Q: What does r2SCAN ΔSCF give for an O atom (neighbours Ga at 2.02 Å (which has 5 O), In at 2.06 Å (5 O), In at 2.12 Å (5 O), Zn at 2.40 Å (5 O); 2.55 Å from the defect) at an O vacancy holding two H (charge 0; as two H on metals; the missing O was bonded to 1 In, 1 Ga and 1 Zn; nearest metals Ga at 1.8 Å, Zn at 2.2 Å, In at 2.3 Å, Zn at 2.8 Å and Ga at 3.6 Å) in amorphous InGaZnO4 (remark: not checked against measurements; a learned potential made the glass; includes a lasting rearrangement of the glass)?
A: The O 1s core-level binding energy shift relative to the O average in the defect-free film is -0.56 eV.